{"formula": "N_O accompanied by added H near the interface of an a-SiO2 layer on a-InGaZnO4 (model #2)", "case": "z = 1.5 Å into amorphous InGaZnO4, with z = 0 at interface 1", "xc": "r²SCAN", "remark": "one site in one model; a metastable level in HSE06; the glass itself may hold the carrier; the passivant doesn't stay bonded at the defect; a nearby site is lower; a lower state of another sort isn't counted; includes a wider rearrangement of the stack; an unsure charge correction; its depth differs with its charge; the same calculation in HSE06 missed its lab check", "transition level above valence band of amorphous InGaZnO4 (+4/+3) [eV]": 0.64}
{"formula": "V_O with added S near the a-Al2O3/a-InGaZnO4 interface", "case": "z = 0.7 Å into amorphous InGaZnO4, with z = 0 at interface 2", "xc": "HSE06", "remark": "one site in one model; one charge is only metastable; the glass itself may hold the carrier; includes a wider rearrangement of the stack; an unsure charge correction; this method missed its lab check", "transition level above valence band of amorphous InGaZnO4 (+4/+3) [eV]": 3.39}